First-principles data

HSE06 on r²SCAN geometries gives a Zn atom (neighbours O at 1.96, 1.97, 2.14, 2.14 and 2.15 Å; nearest metal Zn at 2.85 Å; 4.08 Å from the defect) at interstitial H (charge 0; as H on metal; nearest metals Zn at 1.7 Å, Zn at 1.7 Å, In at 3.0 Å, Ga at 3.3 Å and Zn at 3.7 Å) in a-InGaZnO (In:Ga:Zn = 5:1:6) (remark: a learned potential made the glass; the structure isn't a minimum in HSE06; this form is never the stable one in HSE06) a s-orbital spin population in the atom's PAW sphere of -0.003 electrons, a p-projected spin density integrated over the atomic PAW sphere of 0.000 electrons and a d-orbital spin population in the atom's PAW sphere of 0.007 electrons. r2SCAN gives an In atom (neighbours O at 2.09, 2.12, 2.16, 2.19 and 2.29 Å; nearest metal Ga at 3.05 Å; 5.21 Å from the defect) at an O vacancy holding one H (charge 0; as H on metal; the missing O was bonded to 3 Ga; nearest metals Ga at 1.8 Å, Ga at 2.0 Å, Ga at 2.7 Å, Ga at 3.1 Å and Ga at 3.4 Å) in amorphous InGaO_x (In/Ga = 1/5) (remark: a learned potential made the glass; this form is never the stable one in HSE06) a s-orbital spin population in the atom's PAW sphere of 0.003 electrons, a p-projected spin density integrated over the atomic PAW sphere of -0.001 electrons and a d-orbital spin population in the atom's PAW sphere of 0.000 electrons. r2SCAN predicts that a Ga atom (neighbours O at 1.87, 1.89, 1.89 and 2.01 Å; nearest metal Ga at 2.86 Å; 1.73 Å from the defect) at an O vacancy (charge +1; the missing O was bonded to 3 Ga; nearest metals Ga at 1.7 Å, Ga at 1.9 Å, Ga at 2.4 Å, Ga at 3.3 Å and Ga at 3.6 Å) in amorphous Ga2O3 (remark: a learned potential made the glass; this form is never the stable one in HSE06) has a s-orbital spin population in the atom's PAW sphere of 0.051 electrons, a p-projected spin density integrated over the atomic PAW sphere of 0.054 electrons and a d-orbital spin population in the atom's PAW sphere of 0.014 electrons. r2SCAN predicts that an In atom (neighbours O at 2.04, 2.25 and 2.36 Å; H at 1.92 Å; nearest metal In at 3.30 Å; 1.8 Å from the defect) with the most spin in its sphere at an O vacancy holding one H (charge 0; as H on metal; the missing O was bonded to 2 In and 1 Zn; nearest metals In at 1.8 Å, In at 2.0 Å, In at 2.6 Å, Ga at 3.2 Å and Ga at 3.3 Å) in amorphous InGaZnO4 (cooled at 270 K/ps) (remark: a learned potential made the glass; this form is never the stable one in HSE06) has a s-orbital spin population in the atom's PAW sphere of 0.135 electrons, a p-projected spin density integrated over the atomic PAW sphere of 0.094 electrons and a d-orbital spin population in the atom's PAW sphere of 0.002 electrons. r2SCAN gives a Zn atom (neighbours O at 1.89, 2.03 and 2.24 Å; nearest metal Zn at 2.93 Å; 1.79 Å from the defect) with the most spin in its sphere at an O vacancy (charge +1; the missing O was bonded to 3 In and 1 Zn; nearest metals Zn at 1.8 Å, In at 2.2 Å, In at 2.3 Å, In at 2.5 Å and In at 3.6 Å) in amorphous In-Ga-Zn oxide (In:Ga:Zn = 5:1:3) (remark: a learned potential made the glass; it may ionize in a larger cell; this form is never the stable one in HSE06) a s-orbital spin population in the atom's PAW sphere of 0.084 electrons, a p-projected spin density integrated over the atomic PAW sphere of 0.050 electrons and a d-orbital spin population in the atom's PAW sphere of -0.002 electrons. r2SCAN gives an In atom (neighbours O at 2.10, 2.14, 2.15, 2.16 and 2.36 Å; nearest metal In at 3.23 Å; 3.93 Å from the defect) at an O vacancy holding one H (charge 0; as H on metal; the missing O was bonded to 2 In and 2 Zn; nearest metals In at 1.9 Å, In at 2.2 Å, Zn at 2.3 Å, Zn at 2.5 Å and In at 3.5 Å) in a-InGaZnO (In:Ga:Zn = 1:1:4) (remark: a learned potential made the glass; it may ionize in a larger cell; this form is never the stable one in HSE06) a s-orbital spin population in the atom's PAW sphere of 0.002 electrons, a p-projected spin density integrated over the atomic PAW sphere of 0.000 electrons and a d-orbital spin population in the atom's PAW sphere of 0.000 electrons. r2SCAN gives an O atom (neighbours Ga at 1.83 Å (which has 3 O), Ga at 1.87 Å (4 O), Zn at 1.89 Å (4 O); 3.31 Å from the defect) at an O vacancy (charge +1; the missing O was bonded to 3 Ga and 1 Zn; nearest metals Ga at 1.6 Å, Zn at 2.2 Å, Ga at 2.5 Å, Ga at 2.5 Å and Ga at 3.2 Å) in amorphous GaZnO_x (Ga/Zn = 5/1) (remark: a learned potential made the glass; this form is never the stable one in HSE06) a s-orbital spin population in the atom's PAW sphere of 0.006 electrons and a p-projected spin density integrated over the atomic PAW sphere of 0.054 electrons. r2SCAN gives an O atom (neighbours Zn at 1.97 Å (which has 4 O), Zn at 2.02 Å (5 O), In at 2.13 Å (3 O), Ga at 2.13 Å (5 O); 3.03 Å from the defect) at an O vacancy (charge +1; the missing O was bonded to 1 In, 2 Ga and 1 Zn; nearest metals In at 1.8 Å, Ga at 2.1 Å, Zn at 2.1 Å, Ga at 2.2 Å and In at 3.8 Å) in a-InGaZnO (In:Ga:Zn = 3:1:2) (remark: a learned potential made the glass; it may ionize in a larger cell; this form is never the stable one in HSE06) a s-orbital spin population in the atom's PAW sphere of 0.005 electrons and a p-projected spin density integrated over the atomic PAW sphere of 0.049 electrons. HSE06 on r²SCAN geometries predicts that an In atom (neighbours O at 2.13, 2.17, 2.18, 2.21, 2.21 and 2.24 Å; nearest metal Zn at 2.96 Å; 4.85 Å from the defect) at an O vacancy (charge +1; the missing O was bonded to 1 In and 3 Zn; nearest metals In at 2.2 Å, Zn at 2.2 Å, Zn at 2.3 Å, Zn at 2.5 Å and Zn at 3.7 Å) in a-InGaZnO (In:Ga:Zn = 2:1:2) (remark: a learned potential made the glass; it may ionize in a larger cell; this form is never the stable one in HSE06) has a s-orbital spin population in the atom's PAW sphere of 0.004 electrons, a p-projected spin density integrated over the atomic PAW sphere of 0.000 electrons and a d-orbital spin population in the atom's PAW sphere of 0.000 electrons. r2SCAN predicts that a Ga atom (neighbours O at 1.80, 1.85, 1.85 and 1.88 Å; nearest metal Zn at 2.94 Å; 2.54 Å from the defect) at interstitial H (charge 0; as H on metal; nearest metals Zn at 1.7 Å, Zn at 1.7 Å, Ga at 2.5 Å, Zn at 2.9 Å and In at 3.4 Å) in amorphous In-Ga-Zn oxide (In:Ga:Zn = 1:3:6) (remark: a learned potential made the glass; the structure isn't a minimum in HSE06; this form is never the stable one in HSE06) has a s-orbital spin population in the atom's PAW sphere of -0.002 electrons, a p-projected spin density integrated over the atomic PAW sphere of -0.003 electrons and a d-orbital spin population in the atom's PAW sphere of -0.001 electrons. r2SCAN gives an O atom (neighbours Ga at 1.92 Å (which has 3 O), Zn at 1.95 Å (4 O), In at 2.06 Å (4 O), In at 2.31 Å (5 O); 2.47 Å from the defect) at an O vacancy (charge +1; the missing O was bonded to 2 In, 1 Ga and 1 Zn; nearest metals Ga at 1.6 Å, In at 2.2 Å, In at 2.3 Å, Zn at 2.6 Å and Ga at 3.2 Å) in a-InGaZnO (In:Ga:Zn = 3:1:1) (remark: a learned potential made the glass; the structure isn't a minimum in HSE06; it may ionize in a larger cell; this form is never the stable one in HSE06) a s-orbital spin population in the atom's PAW sphere of 0.008 electrons and a p-projected spin density integrated over the atomic PAW sphere of 0.059 electrons. r2SCAN predicts that a Ga atom (neighbours O at 1.83, 1.83, 1.88 and 1.89 Å; nearest metal Zn at 2.79 Å; 4.19 Å from the defect) at an O vacancy (charge +1; the missing O was bonded to 2 In and 1 Ga; nearest metals Ga at 1.6 Å, In at 2.5 Å, In at 2.6 Å, Zn at 2.9 Å and Ga at 2.9 Å) in a-InGaZnO (In:Ga:Zn = 2:3:1) (remark: a learned potential made the glass; this form is never the stable one in HSE06) has a s-orbital spin population in the atom's PAW sphere of 0.006 electrons, a p-projected spin density integrated over the atomic PAW sphere of 0.006 electrons and a d-orbital spin population in the atom's PAW sphere of 0.001 electrons. HSE06 on r²SCAN geometries gives an In atom (neighbours O at 2.15, 2.21, 2.30 and 2.31 Å; nearest metal Zn at 3.13 Å; 2.02 Å from the defect) with the most spin in its sphere at an O vacancy (charge +1; the missing O was bonded to 2 In and 1 Zn; nearest metals In at 2.0 Å, Zn at 2.1 Å, In at 2.3 Å, In at 3.1 Å and Zn at 3.8 Å) in amorphous InZnO_x (In/Zn = 1/1) (remark: a learned potential made the glass; it may ionize in a larger cell; this form is never the stable one in HSE06) a s-orbital spin population in the atom's PAW sphere of 0.187 electrons, a p-projected spin density integrated over the atomic PAW sphere of 0.077 electrons and a d-orbital spin population in the atom's PAW sphere of 0.003 electrons. r2SCAN gives an In atom (neighbours O at 2.10, 2.15, 2.15, 2.16 and 2.22 Å; nearest metal Zn at 2.99 Å; 4.89 Å from the defect) at an O vacancy (charge +1; the missing O was bonded to 1 In and 3 Zn; nearest metals Zn at 2.0 Å, Zn at 2.2 Å, In at 2.4 Å, Zn at 2.8 Å and Zn at 3.4 Å) in amorphous In-Zn oxide (In:Zn = 1:3) (remark: a learned potential made the glass; it may ionize in a larger cell; this form is never the stable one in HSE06) a s-orbital spin population in the atom's PAW sphere of 0.002 electrons, a p-projected spin density integrated over the atomic PAW sphere of 0.000 electrons and a d-orbital spin population in the atom's PAW sphere of 0.000 electrons. HSE06 on r²SCAN geometries gives an H atom (neighbours Zn at 1.78 Å (which has 4 O); nearest O at 2.42 and 2.43 Å) with the most spin in its sphere at interstitial H (charge 0; as H on metal; nearest metals Zn at 1.8 Å, Ga at 2.5 Å, Ga at 2.9 Å, Ga at 3.0 Å and Ga at 3.1 Å) in a-InGaZnO (In:Ga:Zn = 1:2:1) (remark: a learned potential made the glass; this form is never the stable one in HSE06) a s-orbital spin population in the atom's PAW sphere of 0.310 electrons. HSE06 on r²SCAN geometries predicts that a Zn atom (neighbours O at 1.88, 1.94, 1.95 and 2.36 Å; nearest metal Ga at 2.96 Å; 4.4 Å from the defect) at an O vacancy (charge +1; the missing O was bonded to 3 Ga; nearest metals Ga at 1.9 Å, Ga at 1.9 Å, Ga at 2.1 Å, Ga at 3.5 Å and Ga at 3.6 Å) in a-InGaZnO (In:Ga:Zn = 1:3:2) (remark: a learned potential made the glass; this form is never the stable one in HSE06) has a s-orbital spin population in the atom's PAW sphere of 0.004 electrons, a p-projected spin density integrated over the atomic PAW sphere of 0.002 electrons and a d-orbital spin population in the atom's PAW sphere of 0.001 electrons. r2SCAN predicts that an In atom (neighbours O at 2.11, 2.12, 2.13, 2.13, 2.33 and 2.35 Å; nearest metal Ga at 3.06 Å; 3.94 Å from the defect) at interstitial H (charge 0; as H on metal; nearest metals Zn at 1.6 Å, Zn at 1.7 Å, Zn at 1.9 Å, Zn at 3.2 Å and Zn at 3.2 Å) in amorphous In-Ga-Zn oxide (In:Ga:Zn = 2:1:3) (remark: a learned potential made the glass; the structure isn't a minimum in HSE06; this form is never the stable one in HSE06) has a s-orbital spin population in the atom's PAW sphere of -0.003 electrons, a p-projected spin density integrated over the atomic PAW sphere of 0.000 electrons and a d-orbital spin population in the atom's PAW sphere of 0.004 electrons. HSE06 on r²SCAN geometries predicts that a Zn atom (neighbours O at 1.94, 1.94, 1.98 and 2.15 Å; H at 1.87 Å; nearest metal Ga at 2.98 Å; 1.87 Å from the defect) at interstitial H (charge 0; as H on metal; nearest metals Zn at 1.8 Å, Zn at 1.9 Å, Zn at 3.0 Å, Ga at 3.2 Å and Zn at 3.3 Å) in amorphous GaZnO_x (Ga/Zn = 1/1) (remark: a learned potential made the glass; the structure isn't a minimum in HSE06; this form is never the stable one in HSE06) has a s-orbital spin population in the atom's PAW sphere of -0.011 electrons, a p-projected spin density integrated over the atomic PAW sphere of -0.003 electrons and a d-orbital spin population in the atom's PAW sphere of 0.061 electrons. HSE06 on r²SCAN geometries gives a Ga atom (neighbours O at 1.78, 1.86 and 1.87 Å; nearest metal Ga at 2.88 Å; 1.71 Å from the defect) with the most spin in its sphere at an O vacancy (charge +1; the missing O was bonded to 2 Ga and 1 Zn; nearest metals Ga at 1.7 Å, Ga at 1.7 Å, Zn at 2.2 Å, Zn at 2.7 Å and Zn at 3.6 Å) in amorphous GaZnO_x (Ga/Zn = 1/2) (remark: a learned potential made the glass; this form is never the stable one in HSE06) a s-orbital spin population in the atom's PAW sphere of 0.047 electrons, a p-projected spin density integrated over the atomic PAW sphere of 0.087 electrons and a d-orbital spin population in the atom's PAW sphere of 0.014 electrons. HSE06 on r²SCAN geometries predicts that an O atom (neighbours Ga at 1.84 Å (which has 3 O), Ga at 1.85 Å (4 O), In at 2.23 Å (5 O); 2.95 Å from the defect) at an O vacancy (charge +1; the missing O was bonded to 1 In and 2 Ga; nearest metals Ga at 1.8 Å, Ga at 2.1 Å, In at 2.3 Å, In at 3.1 Å and In at 3.5 Å) in amorphous InGaO_x (In/Ga = 2/1) (remark: a learned potential made the glass; it may ionize in a larger cell; this form is never the stable one in HSE06) has a s-orbital spin population in the atom's PAW sphere of 0.006 electrons and a p-projected spin density integrated over the atomic PAW sphere of 0.042 electrons. LAK on r²SCAN geometries gives an In atom (neighbours O at 2.14, 2.15, 2.18, 2.22 and 2.48 Å; nearest metal Zn at 2.90 Å; 5.97 Å from the defect) at an O vacancy holding one H (charge 0; as H on metal; the missing O was bonded to 3 In and 1 Zn; nearest metals Zn at 1.6 Å, In at 2.1 Å, In at 2.2 Å, In at 3.6 Å and In at 3.6 Å) in amorphous In-Ga-Zn oxide (In:Ga:Zn = 4:1:1) (remark: a learned potential made the glass; this form is never the stable one in HSE06) a s-orbital spin population in the atom's PAW sphere of 0.014 electrons, a p-projected spin density integrated over the atomic PAW sphere of 0.023 electrons and a d-orbital spin population in the atom's PAW sphere of 0.010 electrons. r2SCAN predicts that an O atom (neighbours Ga at 1.83 Å (which has 4 O), Ga at 1.87 Å (5 O), In at 2.16 Å (5 O); 3.25 Å from the defect) at an O vacancy (charge +1; the missing O was bonded to 1 Ga and 2 Zn; nearest metals Zn at 1.6 Å, Ga at 2.0 Å, Zn at 2.2 Å, Ga at 3.2 Å and In at 3.6 Å) in amorphous In-Ga-Zn oxide (In:Ga:Zn = 1:4:1) (remark: a learned potential made the glass; this form is never the stable one in HSE06) has a s-orbital spin population in the atom's PAW sphere of 0.003 electrons and a p-projected spin density integrated over the atomic PAW sphere of 0.048 electrons. LAK on r²SCAN geometries predicts that a Zn atom (neighbours O at 1.78, 1.81 and 2.46 Å; nearest metal Zn at 2.83 Å; 2.32 Å from the defect) at an O vacancy (charge +1; the missing O was bonded to 1 Ga and 2 Zn; nearest metals Ga at 1.7 Å, Zn at 1.9 Å, Zn at 2.3 Å, Zn at 3.3 Å and Zn at 3.6 Å) in amorphous GaZnO_x (Ga/Zn = 1/5) (remark: a learned potential made the glass; the structure isn't a minimum in HSE06; this form is never the stable one in HSE06) has a s-orbital spin population in the atom's PAW sphere of -0.005 electrons, a p-projected spin density integrated over the atomic PAW sphere of 0.001 electrons and a d-orbital spin population in the atom's PAW sphere of 0.013 electrons. HSE06 on r²SCAN geometries gives a Zn atom (neighbours O at 1.88, 1.90 and 1.99 Å; nearest metal Zn at 2.75 Å; 2.03 Å from the defect) at an O vacancy (charge +1; the missing O was bonded to 2 In and 2 Zn; nearest metals In at 2.0 Å, Zn at 2.0 Å, In at 2.5 Å, Zn at 2.6 Å and Zn at 3.5 Å) in a-InGaZnO (In:Ga:Zn = 1:1:2) (remark: a learned potential made the glass; this form is never the stable one in HSE06) a s-orbital spin population in the atom's PAW sphere of -0.001 electrons, a p-projected spin density integrated over the atomic PAW sphere of 0.012 electrons and a d-orbital spin population in the atom's PAW sphere of 0.018 electrons.